DFT results

| formula | space group | functional | result |
|---|---|---|---|
| Hf2CrIr2CuGa2 | P-4m2 | MACE-MPA-0 (machine-learned potential) | lowest zone-centre optic mode frequency (negative when imaginary) 38.10 1/cm |
| TaZnAl2 | P4/mmm | DFT (PBEsol) | K_0 138 GPa |